Calculated properties

PET-OMat-S (machine-learned potential) predicts that HgCd3SeTe3 in P3m1 has a B<sub>0</sub> of 36 GPa.